MgSnFeF6 in C2, (100) surface, 10.5 Å film by DFT-PBEsol -> electron affinity 3.50 eV
ordered Ba$_{0.5}$Ca$_{1.5}$Ge(010) surface in Pmc2$_{1}$, #26, 9.0 Å film by DFT-r2SCAN -> electron affinity 2.35 eV